Simulation summary

According to r2SCAN, an O atom (bonded to 3 In and 1 Zn; 2.27 Å from the defect) at interstitial H (charge +1; as a hydroxyl; nearest metals Zn at 2.4 Å, Zn at 2.4 Å, Zn at 2.4 Å, In at 2.5 Å and In at 2.7 Å) in amorphous indium zinc oxide with an atomic In:Zn ratio of 1:3 (remark: such values missed their lab check; a learned potential made the glass) has a ¹⁷O quadrupolar coupling constant C_Q of 2.01 MHz and an EFG tensor asymmetry of 0.51.

According to HSE06 on r2SCAN geometries, an O atom (bonded to 3 In and 1 Ga at 1.83 to 2.27 Å) in non-crystalline InGaZnO4 (defect-free, quenched sample 5) (remark: such values missed their lab check; a learned potential made the glass) has a ¹⁷O quadrupolar coupling constant C_Q of -2.34 MHz.